Computed values

cyclo[CCCHCHCHCH] adsorbed on Mo(111) was studied in rev-vdW-DF2, where its shortest interfacial C–Mo bond, adsorbate C to surface Mo equals 2.23 angstrom and its longest C-C bond length in the adsorbate equals 1.49 angstrom.